Crystal & Space group & Case & Theory & Remark & Result \\
\hline
kesterite-type Cu₂GeTe₄Zn & - & (110) in-plane biaxial strain of +1%, no out-of-plane cell relaxation & DFT-PBEsol & - & strain energy E_s 2.104 meV/atom; ⟨σ_∥⟩ (tension positive) 1.245 GPa \\
Sr3Ca5As4 & C2 & +2.25% shear strain between [010] and [001] & DFT-r2SCAN & - & strain energy E_s 0.610 meV/atom; tangential stress 0.459 GPa \\
Ca4H6BrCl & C2/m & +1.5% biaxial strain in the (010) plane & SevenNet-0 (machine-learned potential) & - & strain energy E_s 1.379 meV/atom; ⟨σ_∥⟩ (tension positive) 0.981 GPa \\
Ag₆F₈Sr & No. 148 & uniaxial [11̄00] strain of +3% & PET-MAD-S 1.6 (machine-learned potential) & - & strain energy E_s 0.262 meV/atom; longitudinal stress in uniaxial tension (+) or compression (−) 0.146 GPa \\
Pb5Se4Te & R-3m & +1% biaxial strain in the (0001) plane & GFN1-xTB (tight binding) & - & strain energy E_s 1.499 meV/atom; ⟨σ_∥⟩ (tension positive) 0.879 GPa \\
MgZnPb2As4 & I-4 & +2.4% uniaxial strain along [100] & vdW-DF3-opt1 & - & strain energy E_s 1.553 meV/atom; longitudinal stress in uniaxial tension (+) or compression (−) 0.825 GPa \\
kawazulite (Bi₂SeTe₂) & - & uniaxial strain ∥ [11̄00]: +3%, transverse dimensions constant & r2SCAN+D3(BJ) & - & strain energy E_s 6.683 meV/atom; longitudinal stress in uniaxial tension (+) or compression (−) 2.116 GPa \\
RbTaF3 & Pm-3m & -1.5% biaxial strain in the (001) plane & DFT-r2SCAN & doubtful & strain energy E_s 2.083 meV/atom \\